First-principles data

Calculations on a Zr dopant on a Sr site in SrCa2Pt9 [R-3m] (1 in 4) with vdW-DF2 yield a DOS within ~0.4 eV of EF of 0.606 states/eV per atom. With DFT-r2SCAN, we obtain for VMoRu [P4/nmm] an atomic volume of 14.2 Å³/atom. With WC, we obtain for a neutral As-on-Ga antisite defect (site 1 of 5) in Ga5AlAs2Sb4 [Pmm2] (24-atom cell) a net magnetic moment of the simulation cell (spin only) of 0.000 μ_B and a maximum spin magnetic moment on a single atom of 0.000 μ_B. With DFT-r2SCAN, we obtain for the (110) facet of Li2CaI4 [C2/m] (8.6 Å film) a surface energy of 0.19 J/m2. With DFT-HSE06, we obtain for I substituting for Te (2-fold site) in Al5Sb3Te3 [Pm] (1 in 9) (remark: doubtful: it includes the strain energy of another functional's geometry) a substitution energy E_sub of 0.89 eV. With r2SCAN+D3(BJ), we obtain for the neutral S vacancy (site 8 of 9) in Hf4ZrS9Te [P3m1] (45-atom cell) a DOS within ~0.4 eV of EF of 0.285 states/eV per atom. Calculations on Sc2ZrCo3 [P4/mmm] with DFT-HSE06 yield a magnetic moment of 0.22 μ_B/atom. With MACE-MPA-0 (machine-learned potential), we obtain for TiTa2Ru5Al2 [P4/mmm] an atomic volume of 14.7 Å³/atom. With DFT-HSE06, we obtain for the (100) surface of Na4OI2 [I4/mmm] (11.6 Å film) an electron affinity (EA) of 1.97 eV. Calculations on Y9Zn2Ga [Cmmm] with DFT-HSE06 yield a calculated bandgap energy of 0.00 eV. With DFT-HSE06, we obtain for a (110)-cut slab of CrTi2Te4 (about 7 Å thick (on the ordered crystal's own axes), with S for the outermost Te) (remark: doubtful) a magnetic moment of 0.57 μ_B/atom. With DFT (LDA), we obtain for the (10-11) facet of Nb2Mo3 [R-3m] (11.2 Å film) a calculated bandgap energy of 0.00 eV.